[WC] ordered Cd₀.₅Zn₀.₅HfO₃ in R3: average electron effective mass = 0.40 m0
[GFN1-xTB (tight binding)] PbSi₂N₄ in Cc: average electron effective mass = 0.48 m0